Computed values

WS2, recoiling W atom, 2H polytype, bonded to 6 S, 150-atom cell at 0 K, at r2SCAN+rVV10's lattice, kicked about 3° off [-1010], 38° from pointing at a bonded neighbour, on a line that passes 1.5 Å from the S atom 1.9 Å ahead
functional: r2SCAN molecular dynamics
remark: may be off, as a trajectory didn't conserve energy well
maximum kinetic energy of any atom other than the PKA at a recoil energy of 32.6 eV: 4.4 eV

BN, B primary knock-on atom (PKA), hexagonal BN structure, bonded to 3 N, 192-atom cell at 0 K, at r2SCAN+rVV10's lattice, kicked about 3° off [11-20], 33° from pointing at a bonded neighbour, on a line that passes 0.1 Å from the B atom 2.5 Å ahead
functional: r2SCAN molecular dynamics
maximum kinetic energy of any atom other than the PKA at a recoil energy of 88.7 eV: 36.3 eV